cubic magnesium oxide (MgO) in Fm-3m (-2.4% uniaxial deformation along [111], cell otherwise fixed) was studied in rigid-ion Morse (force field), where its strain energy per atom equals 5.407 meV/atom and its σ_uniaxial (tensile > 0) equals -7.653 GPa. Within MACE-MPA-0 (machine-learned potential), valentinite (antimony trioxide) ((010) biaxial strain, ε = -0.5%) is found to have a strain energy per atom of 0.160 meV/atom and an average in-plane normal stress (+ tensile, − compressive) of -0.272 GPa. GaSc4Al2N7 in I4mm (+0.75% biaxial strain in the (110) plane) was studied in PET-MAD-S 1.6+D3(BJ) (machine-learned potential), where its strain energy per atom equals 1.615 meV/atom and its average in-plane normal stress (+ tensile, − compressive) equals 3.361 GPa. orthorhombic Mo5Ag2 in Fmmm ((001) biaxial strain, ε = -1.5%) was studied in PET-OMat-S (machine-learned potential), where its strain energy per atom equals 8.386 meV/atom and its average in-plane normal stress (+ tensile, − compressive) equals -5.672 GPa. Within MACE-MPA-0+D3(BJ) (machine-learned potential), trigonal SnSi5C6 in P3m1 (under uniaxial strain of +0.8% in the [0001] direction) is found to have a strain energy per atom of 0.982 meV/atom and a σ_uniaxial (tensile > 0) of 3.478 GPa. orthorhombic ordered Cs0.75Rb0.25Cl in Cmmm (under uniaxial strain of -1% in the [010] direction) was studied in PET-OMat-S (machine-learned potential), where its strain energy per atom equals 0.372 meV/atom and its σ_uniaxial (tensile > 0) equals -0.329 GPa. orthorhombic ordered Sn0.5Si0.5O2 in Cmmm (+3% (001) biaxial strain, out-of-plane dimension fixed) was studied in CHGNet 0.3.0 (machine-learned potential), where its strain energy per atom equals 24.15 meV/atom and its average in-plane normal stress (+ tensile, − compressive) equals 11.56 GPa. wurtzite gallium nitride (+1.5% (0001) biaxial strain, out-of-plane dimension fixed) was studied in Stillinger-Weber (force field), where its strain energy per atom equals 7.843 meV/atom and its average in-plane normal stress (+ tensile, − compressive) equals 7.122 GPa.